Computed values

SiH3 adsorbed on α-cristobalite SiO2(101) with 2.4 OSiMe3 and 2.4 OH per nm², coverage 0.61 per nm², intact by ωB97M-V//r2SCAN+rVV10 (remark: not checked against measurements; distant slab atoms move, so it may depend on the cell's size; one of several forms of this termination; at best metastable, as a reacted form is lower in r2SCAN+rVV10) => adsorption energy, defined as E(adsorbate/surface) − E(surface) − E(free adsorbate) -0.23 eV